r2SCAN meta-GGA gives tetragonal intermetallic LiGa (#123) an electrical resistivity of a square nanowire 8 nm wide at 300 K (r2SCAN) of 14.8 micro-ohm cm.